r²SCAN predicts that C replacing Al in Ga<sub>3</sub>AlP<sub>4</sub> (P-43m) (ordered phase of the alloy) has a unpaired electrons (charge +1) of 0.0, a unpaired electrons (charge 0) of 1, a unpaired electrons (charge -1) of 0.0 and a local moment on the C atom (charge 0, in its PAW sphere) of 0.28 μB.